Calculated properties

[r2SCAN] Ti2NbV2B6 in Cmmm: B 2p orbital occupancy per atom = 2.6, barycentre of the filled part of the B 2p band referenced to the Fermi energy = -4.43 eV
[r²SCAN+rVV10] orthorhombic SnHgRbTe3 in Cmcm, #63: imaginary part of the interband dielectric function at 0.5 eV = 0.85, imaginary part of the interband dielectric function at 0.75 eV = 3.3, imaginary part of the interband dielectric function at 1 eV = 4.0, imaginary part of the interband dielectric function at 1.25 eV = 4.5, imaginary part of the interband dielectric function at 1.5 eV = 5.5, imaginary part of the interband dielectric function at 2 eV = 6.2
[r2SCAN] KTlTeO3 in P-3: me* = 0.94 m_e
[r²SCAN+rVV10] orthorhombic GaPbRbTe3 in Cmcm, #63: main component Vzz of the EFG tensor at Rb = -0.26 ×10²¹ V/m², EFG asymmetry parameter η at the Rb site = 0.51, unsigned quadrupole coupling constant (QCC) of Rb = 0.832 MHz, max. NQR freq. (Rb) = 0.434 MHz, main component Vzz of the EFG tensor at Pb = 7.50 ×10²¹ V/m², EFG asymmetry parameter η at the Pb site = 0.09
[r2SCAN] orthorhombic Pd3Ge in Cmcm, #63: ε′(633 nm) = -6.4, dielectric loss factor ε″ at 633 nm wavelength = 16
[r2SCAN] monoclinic Sc3Ca2S6 in C2/m, #12: imaginary part of the interband dielectric function at 3 eV = 0.65, imaginary part of the interband dielectric function at 5 eV = 6.5
[r2SCAN] tetragonal Zn3Cu12Ge in P4/mmm, #123 (remark: metallic, and in good metals electrons carry most of the heat): Pugh's ductility index (B/G) = 2.90, longitudinal sound velocity vL = 4.93 km/s, S-wave velocity VS = 2.39 km/s, Debye-averaged speed of sound = 2.69 km/s, Debye temperature = 350 K, lower limit of lattice thermal conductivity = 1.0 W/mK
[r2SCAN] La2Al3Si in Pmm2 (remark: metallic, and in good metals electrons carry most of the heat): carrier thermal conductivity at 300 K according to the Wiedemann–Franz law = 18 W/mK, Pugh's ductility index (B/G) = 1.30, longitudinal sound velocity vL = 5.77 km/s, S-wave velocity VS = 3.56 km/s, Debye-averaged speed of sound = 3.93 km/s, Debye temperature = 403 K, lower limit of lattice thermal conductivity = 0.85 W/mK
[r²SCAN+rVV10] orthorhombic SrAs in Immm, #71: average Bader charge of Sr = 1.41 e, average Bader charge of As = -1.41 e
[r2SCAN] orthorhombic Ga3PtBa2 in Fmmm, #69: intensity reflection coefficient at 450 nm = 37 %, intensity reflection coefficient at 550 nm = 60 %, intensity reflection coefficient at 633 nm = 63 %, intensity reflection coefficient at 650 nm = 63 %
[r2SCAN] La2Ni9Sb in Cmmm: La 5d orbital occupancy per atom = 2.5, barycentre of the filled part of the La 5d band referenced to the Fermi energy = -2.85 eV, La 4f orbital occupancy per atom = 0.3, barycentre of the filled part of the La 4f band referenced to the Fermi energy = -1.83 eV, Ni 3d orbital occupancy per atom = 8.9, barycentre of the filled part of the Ni 3d band referenced to the Fermi energy = -1.79 eV
[r2SCAN] orthorhombic AlIr2Mg2 in Immm, #71: width of the energy range where the principal components of Re ε differ in sign = 0.00 eV, avg. Im ε_inter for λ from 800 to 2500 nm = 24
[r2SCAN] orthorhombic RhVSi in Pnma, #62: minimum rhodium–silicon bond distance d_min = 2.36 Å, minimum vanadium–silicon bond distance d_min = 2.59 Å
[r²SCAN+rVV10] monoclinic HoTl3I6 in C2, #5: n-type DOS effective mass = 0.59 m_e, Nc at 300 K = 1.1e+19 cm^-3, energy difference between the first and second conduction bands = 0.47 eV, mh* = 0.67 m_e, mdh* = 0.69 m_e, Nv at 300 K = 1.4e+19 cm^-3
[r2SCAN] trigonal ZnMgEuN2 in P3m1, #156: minimum magnesium–nitrogen bond distance d_min = 2.12 Å, minimum zinc–nitrogen bond distance d_min = 2.12 Å, minimum europium–nitrogen bond distance d_min = 2.63 Å
[r2SCAN] hexagonal Sc4ZnN2S in P-6m2, #187: unsigned quadrupole coupling constant (QCC) of N = 0.045 MHz, max. NQR freq. (N) = 0.034 MHz, main component Vzz of the EFG tensor at S = 3.42 ×10²¹ V/m², EFG asymmetry parameter η at the S site = 0.00, unsigned quadrupole coupling constant (QCC) of S = 5.74 MHz, max. NQR freq. (S) = 2.87 MHz